According to transition-state theory on ωB97M-V//r2SCAN+rVV10, the reaction [C5H7O2]* + HfCl4 → Cl* + [C5H7O2]HfCl3* at a full inhibitor layer of acetylacetone (enol) (bound by Hacac + OH* → C5H7O2* + H2O; 3.3 per nm²) on amorphous HfO2 with 6.7 OH per nm² (1.19 nm² cell, gas at 10 Pa) (remark: not checked against measurements; from a constrained structure, not a true saddle; one patch of a glass that a learned potential made; the top may be a constrained point on the way into the layer; with estimated vibrations) has a Arrhenius activation energy of the reaction from the adsorbed state (250 °C) of 0.09 eV, a log10 of the rate constant of the reaction from the adsorbed state in s⁻¹ (250 °C) of 12.6 and a log10 of the forward rate per site in s⁻¹, ignoring the reverse reaction (250 °C) of 3.9.

At the transition-state theory on ωB97M-V//r2SCAN+rVV10 level, the reaction O-H* + SiMe2(NMe2)2 → O-SiMe2(NMe2)* + HNMe2 (SiMe2(NMe2)2 = bis(dimethylamino)dimethylsilane) on OH- and NH-terminated β-Si3N4(0001) (6.0 OH/nm², 6.0 NH/nm²) (1.50 nm² cell, gas at 10 Pa) (remark: r2SCAN+rVV10 missed its lab check on sticking probabilities; a lower path may exist; the slab has a lower form) shows a Arrhenius activation energy of the reaction from the adsorbed state (250 °C) of 0.76 eV, a log10 of the rate constant of the reaction from the adsorbed state in s⁻¹ (250 °C) of 4.1, a log10 of the reverse rate constant in s⁻¹ (250 °C) of -5.5 and a log10 of the reaction probability per collision (250 °C) of -5.6.

At the transition-state theory on rev-vdW-DF2//r2SCAN+rVV10 level, the reaction RuO4 → RuO3* + O* at a full inhibitor layer of HCOOH (bound by HCOOH → CHO2* + ½ H2; 6.7 per nm²), less one molecule per cell, on bare Cu(111) (1.48 nm² cell, gas at 10 Pa) (remark: not checked against measurements; from a constrained structure, not a true saddle; its electronic state is in doubt; the inhibitors move aside, over an unknown barrier; with estimated vibrations) shows a Arrhenius activation energy of the reaction from the adsorbed state (250 °C) of 0.99 eV, a log10 of the rate constant of the reaction from the adsorbed state in s⁻¹ (250 °C) of 3.6, a log10 of the reverse rate constant in s⁻¹ (250 °C) of 3.3 and a log10 of the forward rate per site in s⁻¹, ignoring the reverse reaction (250 °C) of 3.5.

According to transition-state theory on rev-vdW-DF2//r2SCAN+rVV10, the reaction [C5H7O2]* + Ru(PhEt)(Et-chd) → [C5H7O2]Ru(PhEt)* + Et-chd (Ru(PhEt)(Et-chd) = (1-ethyl-1,4-cyclohexadiene)(ethylbenzene)ruthenium) at a full inhibitor layer of acetylacetone (enol) (bound by Hacac → C5H7O2* + ½ H2; 2.5 per nm²), less one molecule per cell, on clean Ru(0001) surface (1.57 nm² cell, gas at 10 Pa) (remark: not checked against measurements; from a constrained structure, not a true saddle; the constraint may raise the top; the true top may be higher; with estimated vibrations) has a Arrhenius activation energy of the reaction from the adsorbed state (250 °C) of 2.33 eV, a log10 of the rate constant of the reaction from the adsorbed state in s⁻¹ (250 °C) of -7.4 and a log10 of the reaction probability per collision (250 °C) of -17.7.

At the transition-state theory on optB88-vdW//r2SCAN+rVV10 level, the reaction O-H* + TaCl5 → O-TaCl4* + HCl at a full inhibitor layer of (dimethylamino)trimethylsilane (bound by SiMe3(NMe2) + H* → SiC3H9* + C2H7N; 2.8 per nm²), less one molecule per cell, on amorphous SiO2 with 4.1×10¹⁴ OH/cm² (1.45 nm² cell, gas at 10 Pa) (remark: not checked against measurements; one patch of a glass that a learned potential made; the slab has a lower form; with estimated vibrations) shows a Arrhenius activation energy of the reaction from the adsorbed state (400 °C) of 0.82 eV, a log10 of the rate constant of the reaction from the adsorbed state in s⁻¹ (400 °C) of 7.1, a log10 of the reverse rate constant in s⁻¹ (400 °C) of 8.7, a Arrhenius activation energy of desorption of the gaseous product (400 °C) of 0.28 eV, a log10 of the rate constant of desorption of the gaseous product in s⁻¹ (400 °C) of 12.0 and a log10 of the reaction probability per collision (400 °C) of -3.7.

At the transition-state theory on r2SCAN+rVV10 level, the reaction FC6H4NH2 → C6H5FN* + H* (by N-H scission) on bare Mo(110) (1.12 nm² cell, gas at 10 Pa) (remark: this method missed its lab check on sticking probabilities) shows a Arrhenius activation energy of the reaction from the adsorbed state (250 °C) of 0.73 eV, a log10 of the prefactor of the reaction from the adsorbed state in s⁻¹ (250 °C) of 13.4, a log10 of the rate constant of the reaction from the adsorbed state in s⁻¹ (250 °C) of 6.4, a log10 of the reverse rate constant in s⁻¹ (250 °C) of -0.7 and a log10 of the reaction probability per collision (250 °C) of 0.0.

According to transition-state theory on HSE06-D3(BJ)//r2SCAN+rVV10, the reaction O-H* + MoCl5 → O-MoCl4* + HCl at a full inhibitor layer of (dimethylamino)dimethyl(octyl)silane (bound by SiMe2(nOct)(NMe2) + H* → SiC10H23* + C2H7N; 2.7 per nm²), less one molecule per cell, on amorphous Al2O3 with 7.2×10¹⁴ OH/cm² (1.11 nm² cell, gas at 10 Pa) (remark: not checked against measurements; energies may be too low, as the slab itself rearranged; one patch of a glass that a learned potential made; the slab has a lower form; with estimated vibrations) has a Arrhenius activation energy of the reaction from the adsorbed state (400 °C) of 0.69 eV, a log10 of the rate constant of the reaction from the adsorbed state in s⁻¹ (400 °C) of 5.8, a log10 of the reverse rate constant in s⁻¹ (400 °C) of 8.3 and a log10 of the reaction probability per collision (400 °C) of -4.4.

At the transition-state theory on optB88-vdW//r2SCAN+rVV10 level, the reaction Hf(OiPr)4 → C12H27HfO4* + H* (by C-H scission; Hf(OiPr)4 = tetraisopropoxohafnium) at a full inhibitor layer of butanethiol (bound by BuSH → C4H9* + S* + ½ H2; 2.7 per nm²), less one molecule per cell, on bare W(110) (1.48 nm² cell, gas at 10 Pa) (remark: not checked against measurements; a higher saddle may lie on the way; an unconfirmed saddle; the inhibitors move aside, over an unknown barrier; with estimated vibrations) shows a Arrhenius activation energy of the reaction from the adsorbed state (250 °C) of 1.19 eV, a log10 of the rate constant of the reaction from the adsorbed state in s⁻¹ (250 °C) of 0.9 and a log10 of the reaction probability per collision (250 °C) of -0.3.